Task: estimate the r²SCAN result for MgNi4Pt [F-43m, #216].
Answer: rigidity modulus 82 GPa and elastic modulus 214 GPa

Q: What does r²SCAN+U give for MgO10V4 [Amm2, #38]?
A: The rigidity modulus is 24 GPa and the elastic modulus is 65 GPa.

Q: What does r²SCAN+rVV10 give for AlCuMg2Se4 [Pmn21, #31]?
A: The rigidity modulus is 21 GPa and the elastic modulus is 56 GPa.

Q: What does r²SCAN give for MgO5Sn2 [Cmcm, #63]?
A: The rigidity modulus is 67 GPa and the elastic modulus is 175 GPa.

Task: estimate the r²SCAN result for TiW3 [Immm, #71].
Answer: rigidity modulus 94 GPa and elastic modulus 251 GPa

Task: estimate the r²SCAN result for CuAl2-type NiTa2.
Answer: rigidity modulus 98 GPa and elastic modulus 258 GPa

Task: estimate the r²SCAN result for TaW7 [P4/mmm, #123].
Answer: rigidity modulus 146 GPa and elastic modulus 377 GPa

Q: What does r²SCAN give for Ta3NbW [I4mm]?
A: The rigidity modulus is 56 GPa and the elastic modulus is 154 GPa.

Q: What does r²SCAN give for CaP2 [I4122, #98]?
A: The rigidity modulus is 5 GPa and the elastic modulus is 14 GPa.

Q: What does r²SCAN give for Hf3OZr [C2/m, #12]?
A: The rigidity modulus is 77 GPa and the elastic modulus is 195 GPa.

Task: estimate the r²SCAN result for Ba2MoO4 [I4/mmm, #139].
Answer: rigidity modulus 59 GPa and elastic modulus 154 GPa

Task: estimate the GGA-PBEsol result for In4S8Sb [Cm, #8].
Answer: rigidity modulus 13 GPa and elastic modulus 35 GPa

Task: estimate the r²SCAN+U result for CrO7P2 [P21, #4].
Answer: rigidity modulus 46 GPa and elastic modulus 112 GPa

Task: estimate the r²SCAN result for Ba6S8Zr [Fm-3m, #225].
Answer: rigidity modulus 25 GPa and elastic modulus 63 GPa

Q: What does r²SCAN give for Hf3OsCu2 [P-3m1]?
A: The rigidity modulus is 65 GPa and the elastic modulus is 171 GPa.

Task: estimate the r²SCAN+rVV10 result for Bi2Sr [C2/m, #12].
Answer: rigidity modulus 14 GPa and elastic modulus 37 GPa

Q: What does r²SCAN give for Sc2SiTe [Cmcm, #63]?
A: The rigidity modulus is 39 GPa and the elastic modulus is 92 GPa.

Task: estimate the r²SCAN result for Sn5Sr3 [Cmcm, #63].
Answer: rigidity modulus 21 GPa and elastic modulus 52 GPa

Q: What does r²SCAN give for Ba2NbS4 [I4/mmm, #139]?
A: The rigidity modulus is 33 GPa and the elastic modulus is 86 GPa.

Q: What does r²SCAN give for Cr3Si-type Nb3Rh?
A: The rigidity modulus is 95 GPa and the elastic modulus is 248 GPa.

Task: estimate the r²SCAN result for LiInGe2O6 [C2/c].
Answer: rigidity modulus 45 GPa and elastic modulus 117 GPa

Q: What does r²SCAN give for Te3Zr2 [P-31c, #163]?
A: The rigidity modulus is 36 GPa and the elastic modulus is 89 GPa.

Task: estimate the r²SCAN result for AlO3Sc [P63cm, #185].
Answer: rigidity modulus 112 GPa and elastic modulus 284 GPa
When AlO3Sc (perovskite, Pnma) is measured, the shear modulus is 140 GPa (isotropic aggregate value).

Q: What does r²SCAN give for AlO4V [P-1, #2]?
A: The rigidity modulus is 60 GPa and the elastic modulus is 155 GPa.

Q: What does GGA-PBEsol give for Mg2Ni3Sn2 [R3m]?
A: The rigidity modulus is 46 GPa and the elastic modulus is 121 GPa.

Q: What does r²SCAN give for KLaSe2 [R-3m, #166]?
A: The rigidity modulus is 21 GPa and the elastic modulus is 53 GPa.

Task: estimate the r²SCAN result for NiHf2N2 [I4/mmm].
Answer: rigidity modulus 152 GPa and elastic modulus 382 GPa

Task: estimate the r²SCAN+rVV10 result for B2C6Ca [Cmmm, #65].
Answer: rigidity modulus 84 GPa and elastic modulus 211 GPa

Q: What does r²SCAN give for Ag8Ba3 [C2/m, #12]?
A: The rigidity modulus is 15 GPa and the elastic modulus is 40 GPa.

Q: What does r²SCAN give for pyrochlore Lu2O7Ti2 [Fd-3m, #227]?
A: The rigidity modulus is 112 GPa and the elastic modulus is 284 GPa.

Task: estimate the r²SCAN result for NTi3 [P63/mmc, #194].
Answer: rigidity modulus 36.9 GPa and elastic modulus 103 GPa

Task: estimate the r²SCAN result for CoV3 [Pm-3n, #223].
Answer: rigidity modulus 120 GPa and elastic modulus 307 GPa